Computed values

Task: estimate the Boltzmann equation in r²SCAN+U result for HgNiO2 (R-3m) (temperature: 300) (remark: without scattering by spins).
Answer: r2SCAN+U direction-averaged lattice thermal conductivity κL at 300 K 21.3 W/(m·K), smallest principal value of the lattice thermal conductivity tensor at 300 K from the Boltzmann transport equation with r²SCAN+U 17.15 W/(m·K) and ratio of κph along the most conductive direction to that along the least conductive (300 K, Boltzmann equation, r²SCAN+U) 1.72

Task: estimate the Boltzmann equation in r²SCAN+U result for Mo2O3(PO4)2 (Pc) (temperature: 300).
Answer: r2SCAN+U direction-averaged lattice thermal conductivity κL at 300 K 2.83 W/(m·K), smallest principal value of the lattice thermal conductivity tensor at 300 K from the Boltzmann transport equation with r²SCAN+U 2.21 W/(m·K), ratio of κph along the most conductive direction to that along the least conductive (300 K, Boltzmann equation, r²SCAN+U) 1.77, r2SCAN+U BTE mode-averaged phonon linewidth normalized by frequency at 300 K 1.84 % and coherence fraction κC/κL at 300 K (r2SCAN+U, BTE) 11.62 %

Q: What does Boltzmann equation in r²SCAN+U give for NiB4O7 (Cmcm) (temperature: 300) (remark: without scattering by spins)?
A: The r2SCAN+U direction-averaged lattice thermal conductivity κL at 300 K is 36.7 W/(m·K), the smallest principal value of the lattice thermal conductivity tensor at 300 K from the Boltzmann transport equation with r²SCAN+U is 33.39 W/(m·K) and the ratio of κph along the most conductive direction to that along the least conductive (300 K, Boltzmann equation, r²SCAN+U) is 1.17.

Q: What does Boltzmann equation in r²SCAN+U give for Ho13Cr5Sb6O42 (C2/m) (temperature: 300) (remark: without scattering by spins)?
A: The r2SCAN+U direction-averaged lattice thermal conductivity κL at 300 K is 2.25 W/(m·K).